Calculated properties

Within r2SCAN+rVV10, tetrakis(dimethylamido)zirconium adsorbed on a full inhibitor layer of (dimethylamino)trimethylsilane (bound by SiMe3(NMe2) + H* → SiC3H9* + C2H7N; 3.0 per nm²), less one molecule per cell, on hydroxylated (-111) surface of monoclinic ZrO2, with 4.5 bridging OH groups per nm² (1.33 nm² cell) is found to have a shortest C–Zr distance between the molecule and the surface (C in the molecule, Zr in the surface) of 2.80 Å, a shortest N–Zr distance between the molecule and the surface (N in the molecule, Zr in the surface) of 2.34 Å, a shortest Zr–O distance between the molecule and the surface (Zr in the molecule, O in the surface) of 2.21 Å, a precursor Zr height relative to the top of the undisturbed layer (highest heavy atom) of -0.6 Å and a Bader net charge of the adsorbate of 0.09 e.